{"formula": "HfTi2SnS8", "sg": "P3m1", "case": "at 3 GPa", "xc": "DFT-LDA", "computed Eg [eV]": 0.16}
{"formula": "orthorhombic In2Ga3AlAs6", "sg": "C222", "case": "-1.5% equibiaxial strain in (001)", "xc": "GW (G0W0 from HSE06)", "computed Eg [eV]": 1.38}
{"formula": "tetragonal Mg4CuGa", "sg": "I422", "case": "+2.4% equibiaxial strain in (110)", "xc": "r2SCAN meta-GGA", "computed Eg [eV]": 0.00}
{"formula": "BaSr2O3", "sg": "C2/c", "xc": "HSE06 hybrid DFT", "computed Eg [eV]": 4.17}
{"formula": "trigonal Al3PAsSb", "sg": "P3m1", "case": "using the Ga3PAsSb cell parameters", "xc": "HSEsol", "computed Eg [eV]": 0.90}
{"formula": "hexagonal Y3RuSn3Ge2", "sg": "P-62m", "case": "+0.75% uniaxial strain parallel to [1-100]", "xc": "HSE06 hybrid DFT", "computed Eg [eV]": 0.00}
{"formula": "tetragonal Sc2Ni9Ga", "sg": "P4/mmm", "case": "under biaxial strain of +2.4% in the (001) plane, other dimensions fixed", "xc": "HSEsol", "computed Eg [eV]": 0.00}
{"formula": "monoclinic BaPbIn4O8", "sg": "Pm", "xc": "DD-PBE0", "computed Eg [eV]": 4.00}